Computed values

Within r²SCAN+rVV10, BaTiO3 (perovskite, 8 f.u.) with W-for-Ti substitution (×1) and Ba vacancy (×1) (lowest arrangement found, stress-free, space group R3m) (remark: not checked against measurements) is found to have a mean distance between barium and its coordinating neighbours of 2.814 angstrom, a shortest bond distance involving barium of 2.696 angstrom, an ECN of Ba of 11.8, a maximum Ba displacement from the ideal position of 0.14 angstrom, a mean distance between titanium and its coordinating neighbours of 1.943 angstrom and a shortest bond distance involving titanium of 1.838 angstrom.